Computed values

formula; system; theory; remark; N 1s initial-state CLS (binding-energy scale, perfect-crystal reference) of one atom at a distance of 3.3 Å from the defect centre [eV]; N 1s initial-state CLS (binding-energy scale, perfect-crystal reference) of one atom at a distance of 3.7 Å from the defect centre [eV]; N 1s initial-state CLS (binding-energy scale, perfect-crystal reference) of one atom at a distance of 3.9 Å from the defect centre [eV]
h-boron nitride; pair made of silicon substituting for boron and silicon substituting for boron, defect charge 0, lattice constants taken from experiment; r²SCAN; such values missed their lab check; -0.83; -0.82; -0.92